First-principles data

optB88-vdW//rev-vdW-DF2 run on reaction TaF5* + H* → TaF4* + HF* on Al-terminated Al3Ta(110) precovered with 17.2 H per nm², surface cell area 1.4 nm² (remark: the same calculation in rev-vdW-DF2 missed its lab check on clean surfaces' barriers; the surface itself rearranges; the barrier may be too high, as the path starts above the reactants' lowest state; the layer rearranges into a higher form than its reference, and a lower one may exist; the search may have missed a lower arrangement of the layer; may include a further rebuilding of the surface; only an estimate, as no saddle converged) finished: activation barrier from the separately adsorbed reactants = 4.22 eV
RPBE//rev-vdW-DF2 run on reaction SiH4* + Cl* → SiH3* + HCl* on Si-terminated NiSi2(111) precovered with 9.5 Cl per nm², surface cell area 1.15 nm² (remark: the surface itself rearranges; the barrier may be too high, as the path starts above the reactants' lowest state; the layer rearranges into a higher form than its reference, and a lower one may exist) finished: activation barrier from the separately adsorbed reactants = 3.72 eV